DFT results

With a mean-field microkinetic model on RPBE//rev-vdW-DF2 (worse than guessing on published processes), we obtain for the CoSi2 film grown by thermal ALD from sequential CoCl2 and SiH3CH3 exposures, in that order, on Si-terminated CoSi2(111) (doses: 10 Pa for 2 s then 100 Pa for 10 s, with 5 s purges) (remark: this model missed its lab check; growth from the precursor alone may be false; some by-products' volatility is assumed; saturation is unsure, as dense layers rebuild the surface; self-limited growth, off the film's composition, with solid C favoured) a net Co atom uptake per ALD cycle at 400 °C of 0.62 atoms/nm² and a net Si atom uptake per ALD cycle at 400 °C of 0.0092 atoms/nm².